First-principles data

The V$_{N}$–O$_{N}$ complex in 2H-aluminium nitride (charge -1, Cs symmetry, atom: the defect's O, with 3 Al as neighbours) was studied in r2SCAN meta-GGA, where its single-atom spring constant k$_{max}$ along the stiffest direction with all other atoms clamped equals 21.6 eV/Å², its on-site force constant along the intermediate principal axis (all other atoms fixed) equals 15.2 eV/Å² and its smallest eigenvalue of the on-site force-constant matrix with all other atoms held fixed equals 5.84 eV/Å².